First-principles data

Dion–Jacobson NbTi$_{2}$La$_{2}$CsO$_{10}$ was studied in PBE, where its heat of formation equals -3.02 eV/atom. Within r²SCAN, Co$_{3}$CsS$_{4}$ (space group No. 46) is found to have a heat of formation of -0.66 eV/atom.